DFT results

CsAu [Fm3̄m]; HSE06; net magnetic moment: 0.00 μB/atom